{"compound": "GaY3N4", "space_group": "P-43m, no. 215", "method": "PET-OMAD-S (machine-learned potential)", "compression modulus [GPa]": 124}
{"compound": "FeCo2Ni", "space_group": "P4/mmm, no. 123", "method": "EAM (force field)", "compression modulus [GPa]": 161}
{"compound": "Pt4Zn3Ge3", "space_group": "P2/m, no. 10", "method": "PET-OMAD-S (machine-learned potential)", "compression modulus [GPa]": 144}
{"compound": "rock-salt NaCl", "space_group": "Fm-3m", "system": "on the lattice of AgCl", "measured": "unstrained NaCl (rock salt, Fm-3m): bulk modulus 24 GPa", "method": "revPBE", "compression modulus [GPa]": 25}
{"compound": "CrNiSb", "space_group": "P-62m, no. 189", "method": "PET-OMat-S (machine-learned potential)", "compression modulus [GPa]": 87}
{"compound": "Zr4ZnGeC2", "space_group": "P-6m2, no. 187", "method": "SevenNet-0 (machine-learned potential)", "compression modulus [GPa]": 117}
{"compound": "MgGaInO4", "space_group": "Imma, no. 74", "method": "MACE-MPA-0+D3(BJ) (machine-learned potential)", "compression modulus [GPa]": 153}
{"compound": "InGa2P3", "space_group": "P6_3mc, no. 186", "method": "GFN1-xTB (tight binding)", "compression modulus [GPa]": 72}